First-principles data

[r²SCAN with HSE06 band edges] AgGeSiP3 [Cm], V_P center, Wyckoff 2a (0.5, 0, 0.29), at the chemical potential limit that most favors the defect: formation energy for EF in the middle of the band gap = 0.37 eV
[r2SCAN] IrAl0.75Mg2.25 [P63/mmc], chemically disordered alloy: formation energy per atom = -0.46 eV/atom
[r²SCAN with HSE06 band edges] TbSF [P4/nmm], Pr_Tb center, in the growth regime where the defect forms most readily: formation energy in the +1 charge state with the Fermi level at the valence band maximum = 0.06 eV, formation energy in the 0 charge state with the Fermi level at the valence band maximum = 0.10 eV
[r²SCAN+U] FePtSbO6(10-10) [P-31c], a half layer of Fe2O4 termination above PtSbO4: sphere-integrated magnetic moment of the topmost iron atoms = 3.69 Bohr magnetons
[HSE06] half-Heusler YPdSb(1 1 0), YPdSb termination above YPdSb, from the bulk band edges: conduction band minimum below the vacuum level = 3.21 eV
[r²SCAN+rVV10 with HSE06 band edges] K3BAs2 [C2/c], V_K center, site multiplicity 4, Wyckoff letter e, coordinates 0 0.15 0.25 (remark: further charges may be stable): transition level ε(0/-) measured from the VBM = 0.07 eV, transition level ε(0/-) measured down from the CBM = 2.03 eV
[r2SCAN] Mg3NF3(2 1 0) [Pm-3m], a half layer of MgF2 termination above Mg2NF, from the bulk band edges: conduction band minimum below the vacuum level = 1.29 eV
[r²SCAN+rVV10] Cs2PdI2Br4(1 0 1) [I4/mmm], Cs termination above 2 Br, from the bulk band edges: E_vac − E_VBM = 5.24 eV
[r²SCAN with HSE06 band edges] zirconium nickel tin half-Heusler, As_Sn center, in the growth regime where the defect forms most readily (remark: further charges may be stable): formation energy for EF in the middle of the band gap = -0.06 eV
[r²SCAN+U] Na2UF6 [P-3], (10-10) surface, ending in half a plane of Na over 2 F: offset of occupied surface levels above the VB edge = 0.48 eV, direction-averaged surface stress (tensile positive) = 0.2 N/m
[r2SCAN] CuSe2 [Pnnm], (101) surface, ending in Se over Cu: work function φ = 5.25 eV
[r²SCAN with HSE06 band edges] wurtzite GaP [P63mc], P on Ga's site, in the growth that favours it most: formation energy in the +2 charge state with the Fermi level at the valence band maximum = 0.11 eV, formation energy in the +1 charge state with the Fermi level at the valence band maximum = 0.96 eV, formation energy in the 0 charge state with the Fermi level at the valence band maximum = 1.94 eV, formation energy in the -1 charge state with the Fermi level at the valence band maximum = 3.74 eV
[r2SCAN] wurtzite gallium nitride, nearest-neighbor Sn_Ga–Ca_Ga pair: transition level ε(+/0) measured from the VBM = -0.09 eV
[HSE06] In(SeO3)(OH) [P-1], Zn_In center, 2i position, fractional coordinates 0.31, 0.69, 0.49 (remark: further charges may be stable): transition level ε(2+/+) measured from the VBM = 0.48 eV, transition level ε(2+/+) measured down from the CBM = 4.69 eV, transition level ε(+/-) measured from the VBM = 1.10 eV, transition level ε(+/-) measured down from the CBM = 4.07 eV
[r2SCAN] Mo2C [P-31m], (0001) surface, ending in 3 Mo over 2 C: work function φ = 4.75 eV; vs experiment: Mo2C (phase not stated): work function = 4.74 eV
[r²SCAN+U] Mn3SiO4F2 [Pnma], (210) surface, ending in Mn over F (out of OF), O (out of OF) and MnSiO2: out-of-plane displacement of outer manganese atoms (positive away from the slab centre) = -0.35 angstrom
[r²SCAN+rVV10] GaTeF [Pnnm]: nearest-neighbour bond length d(Ga–F) = 1.79 angstrom, nearest-neighbour bond length d(Ga–Te) = 2.63 angstrom
[r²SCAN+rVV10 with HSE06 band edges] WSeS [P-6m2], S vacancy, in the growth that favours it most: formation energy in the 0 charge state with the Fermi level at the valence band maximum = 2.28 eV, formation energy in the -1 charge state with the Fermi level at the valence band maximum = 3.24 eV, formation energy in the -2 charge state with the Fermi level at the valence band maximum = 4.95 eV
[HSE06] polar orthorhombic hafnium oxide [Pca21], nearest-neighbor Sr_Hf–Si_Hf pair (remark: some electrons of Si_Hf–Sr_Hf(-4) may be the host's own): E_bind for Fermi level at the conduction band minimum (energy released on pairing) = -0.11 eV
[HSE06] SnS [Cmc21], (150) surface, ending in Sn over S and Sn, from the bulk band edges: E_vac − E_VBM = 4.64 eV; vs experiment: SnS (Pnma): ionisation energy = 4.71 eV (single crystal, 300 K, XPS)
[r2SCAN] bixbyite In2O3 [Ia-3], In vacancy (remark: the host may rearrange around v_In(+1)): transition level ε(+/0) measured from the VBM = 0.29 eV
[r²SCAN+rVV10 with HSE06 band edges] Ag2CdSiTe4 [I-42m], Cd_Ag center, in the growth regime where the defect forms most readily: formation energy in the +1 charge state with the Fermi level at the valence band maximum = -0.08 eV, formation energy in the 0 charge state with the Fermi level at the valence band maximum = 1.02 eV
[r²SCAN+rVV10] C24H28B2CaN16O2(1 0 -1) [P-1], H termination above H and HN, from the bulk band edges: E_vac − E_VBM = 5.95 eV
[r2SCAN] AgGeNbO5(1 0 0) [C2/c], O termination above O and AgGeNbO, from the bulk band edges: conduction band minimum below the vacuum level = 3.71 eV